First-principles data

At the DFT (r2SCAN) level, a neutral Te antisite on the In site in a sheet of InSb<sub>2</sub>Te<sub>4</sub> (28-atom cell) shows a density of electronic states g(E) within roughly 0.4 eV on either side of the Fermi level of 0.349 states/eV per atom.
According to DFT (r2SCAN), Ge on the As site in Sc<sub>8</sub>CAs<sub>3</sub>S<sub>3</sub> (R-3m, No. 166) (1 in 6) has a density of electronic states g(E) within roughly 0.4 eV on either side of the Fermi level of 0.499 states/eV per atom.
At the DFT (PBEsol) level, a neutral Fe vacancy (next to 2 Mn and 10 Ni) in MnFe3Ni8 (F222) (36-atom cell) shows a density of electronic states g(E) within roughly 0.4 eV on either side of the Fermi level of 1.079 states/eV per atom, a spin polarization near E<sub>F</sub> of -33.08 %, a M<sub>tot</sub> per cell of 45.48 μB and a maximum local spin moment of 3.098 μB.
According to r2SCAN+SOC, Sc2MoGa5 (I4mm) has a density of electronic states g(E) within roughly 0.4 eV on either side of the Fermi level of 0.399 states/eV per atom.
According to mBEEF, TaTiN (P3m1, No. 156) has a density of electronic states g(E) within roughly 0.4 eV on either side of the Fermi level of 0.271 states/eV per atom.
At the hybrid DFT (HSE06) level, Ni5Co5Cu (Cm) shows a density of electronic states g(E) within roughly 0.4 eV on either side of the Fermi level of 0.294 states/eV per atom, a spin polarization near E<sub>F</sub> of -30.61 % and a maximum local spin moment of 2.146 μB.
At the OFR2 level, NiScP (Pnma, No. 62) shows a density of electronic states g(E) within roughly 0.4 eV on either side of the Fermi level of 0.258 states/eV per atom.
At the DFT (r2SCAN) level, a neutral C vacancy (next to 1 Cr, 3 Hf and 2 Ti) in CrTiHf<sub>4</sub>C<sub>4</sub> (C2/m, No. 12) (30-atom cell) shows a density of electronic states g(E) within roughly 0.4 eV on either side of the Fermi level of 0.611 states/eV per atom.
According to DFT (PBEsol), Si on the Ru site in orthorhombic RuB<sub>2</sub> (25% Si) has a density of electronic states g(E) within roughly 0.4 eV on either side of the Fermi level of 0.331 states/eV per atom.
According to DFT (LDA), Ti<sub>2</sub>ZrC<sub>3</sub> (I4/mmm, No. 139) has a density of electronic states g(E) within roughly 0.4 eV on either side of the Fermi level of 0.167 states/eV per atom.
According to mBEEF, Ta3Nb3Pd2 (R32) has a density of electronic states g(E) within roughly 0.4 eV on either side of the Fermi level of 1.020 states/eV per atom.
At the hybrid DFT (HSE06) level, V<sub>2</sub>TiTa<sub>3</sub>C<sub>6</sub> (P3m1, No. 156) shows a density of electronic states g(E) within roughly 0.4 eV on either side of the Fermi level of 0.323 states/eV per atom.